We ran r²SCAN on hexagonal LuAu<sub>2</sub> (P6/mmm) (+3.6% uniaxial strain parallel to [0001]) and found that its theoretical band gap is 0.00 eV. When tetragonal TiAl<sub>2</sub> (I4<sub>1</sub>/amd) (under 10 GPa pressure) is calculated with PBEsol+DMFT, the largest lasting moment of a d shell in the paramagnet is 0.094 μB, the largest instantaneous moment of a d shell is 1.651 μB and the mass enhancement of the quasiparticles is 1.132. When orthorhombic Hg<sub>2</sub>CdO<sub>3</sub> (Cmc2<sub>1</sub>) is calculated with PBEsol, the bulk modulus is 86 GPa. Experiment gives UFeAl (P-62m) a formation enthalpy of -74.1 kJ/mol (high-temperature calorimetry). When hexagonal UFeAl (P-62m) is calculated with PBEsol, the formation energy is -0.16 eV/atom. When orthorhombic In<sub>2</sub>TiN<sub>3</sub> (Cmmm) is calculated with r²SCAN, the formation energy is -0.35 eV/atom. We ran OFR2 on LiMgPdSn-type MnFeCoGa (under biaxial strain of +1.5% in the (001) plane) (remark: doubtful) and found that its density of states within about 0.2 eV of the Fermi level is 0.646 states/eV per atom, its mean Fermi velocity is 1.289 10⁵ m/s, its spin polarisation near the Fermi level is 85.63 % and its largest spin moment on one atom is 2.832 μB. When rhombohedral HfInS<sub>2</sub> (R-3m) is calculated with PET-OMat-S (machine-learned potential) (remark: without LO-TO splitting), the highest zone-center phonon is 330 cm-1. When PbTiGeO5 (C2/c) is calculated with HSE06, the theoretical band gap is 3.11 eV. When C3H5AuClN (P21/m) is calculated with MACE-MPA-0+D3(BJ) (machine-learned potential), the volume is 13.1 Å³/atom. When orthorhombic BeZnSeTe (Pmm2) (-3% biaxial strain in (010), no Poisson relaxation) is calculated with HSE06, the theoretical smallest direct gap is 2.083 eV. We ran r²SCAN on orthorhombic BaCu<sub>2</sub>O<sub>3</sub> (Cmmm) (under biaxial strain of -0.5% in the (001) plane) and found that its lattice constant a is 3.961 Å, its lattice constant b is 11.53 Å, its lattice constant c is 3.906 Å, its density is 5.816 g/cm³, its mean distance to the nearest neighbour is 2.029 Å and its shortest distance from Ba to its first shell of neighbours is 2.782 Å. We ran r²SCAN on monoclinic Mn<sub>4</sub>P<sub>3</sub> (C2/m) (remark: doubtful) and found that its formation energy is -0.53 eV/atom.